Computed values

Ti4TaRu(110) surface (space group No. 12), 11.6 Å thin film by r2SCAN+SOC => density of states within about 0.2 eV of the Fermi level 1.152 states/eV per atom
Sc3IrO (space group No. 167) by HSE06 => density of states within about 0.2 eV of the Fermi level 0.714 states/eV per atom
ordered Ba2.5Ca0.5Mg2(101) surface (space group No. 123), 12.6 Å thin film by LDA (remark: doubtful) => density of states within about 0.2 eV of the Fermi level 0.983 states/eV per atom
TaRu3, thin (0001)-oriented layer, t ≈ 9 Å, outermost Ru atoms replaced with Co by PBEsol => density of states within about 0.2 eV of the Fermi level 1.242 states/eV per atom, spin polarisation near the Fermi level -9.84 %, largest spin moment on one atom 1.094 μB
Ni5SnAs2(001) surface (space group No. 71), 11.1 Å thin film by r2SCAN => density of states within about 0.2 eV of the Fermi level 0.619 states/eV per atom
Ta2Mo2CN (space group P-3m1) by optB88-vdW => density of states within about 0.2 eV of the Fermi level 0.548 states/eV per atom
Y6Bi5Te(010) surface (space group No. 12), 19.8 Å thin film by PBEsol => density of states within about 0.2 eV of the Fermi level 0.352 states/eV per atom
GdTe2 (gadolinium ditelluride) (space group No. 129) by PBEsol+SOC (remark: doubtful) => density of states within about 0.2 eV of the Fermi level 0.740 states/eV per atom
MgSc2B6(10-10) surface (space group No. 191), 4.7 Å thin film by WC => density of states within about 0.2 eV of the Fermi level 0.465 states/eV per atom
GeSi3C3Sn(010) surface (space group No. 38), 17.2 Å thin film by r2SCAN+SOC (remark: doubtful) => density of states within about 0.2 eV of the Fermi level 0.213 states/eV per atom
Ta4Rh5In(110) surface (space group No. 123), 8.1 Å thin film by WC => density of states within about 0.2 eV of the Fermi level 0.848 states/eV per atom
CaCo2Sb2 (space group I4/mmm), (100) surface, 8.5 Å film by r2SCAN => density of states within about 0.2 eV of the Fermi level 0.367 states/eV per atom, spin polarisation near the Fermi level -5.90 %, largest spin moment on one atom 1.707 μB